Task: estimate the r²SCAN+U result for tetragonal MnNiO₄Zn (space group P4₁22, no. 91).
Answer: effective density of valence states at 300 K 1.5e+20 per cm³, distance to the next valence band of its spin 0.00 eV and distance to the valence top of the other spin 0.55 eV